Crystal	Space group	System	Functional	Remark	Result
BiBr3	R-3	-	HSE06+D3(BJ)	-	B_0 14 GPa
Ti2TaSi6	C222	-	MS2	-	density of states within about 0.4 eV of the Fermi energy 0.302 states/eV per atom
2H-tantalum(IV) sulfide	-	Te replacing S (Te_{S}), 1 out of 16	SCAN+rVV10	doubtful: the cells may differ in a second way, such as a distortion that only some of them made, so their differences needn't come from the stated change	energy of substitution 1.33 eV
Fr3Cu3Sb2	R-3m	-	HSE06	-	ρ 6.106 g cm⁻³; mean NN distance 3.087 Å; a-axis lattice constant 6.808 Å; length of lattice vector c 22.42 Å; avg. distance from Cu to its 2 NNs 2.525 Å
Eu1 Hg3 (0001)	P63/mmc	t_film = 7.6 Å	PBEsol	not the ground state	spin polarization near E_F 32.53 %; maximum local spin moment 6.933 Bohr magnetons
Ni4 Zn1 (110)	I4/m	t_film = 3.9 Å	PBEsol	-	net spin moment 0.43 Bohr magnetons per atom
niobium oxide triiodide (NbOI3)	C2	Br replacing I (Br_{I}) (site 3 of 3), doped with 8.33% bromine	DSH	doubtful: the k-mesh, or the interpolation on it, may be too coarse	computed widest band gap in the vicinity of the Fermi level 1.910 eV; computed electronic gap between occupied and empty levels 1.910 eV
Sr3V2O8	R-3m	Na substituting for V, 1 in 4	LDA	-	net magnetic moment of the simulation cell (spin only) 4 Bohr magnetons; maximum local spin moment 0.981 Bohr magnetons